Simulation summary

Hf1 S5 Se1 Sn2 in Cm, two-dimensional structure, 1 layer thick | vdW-DF-cx | CBM depth below vacuum: 5.7 eV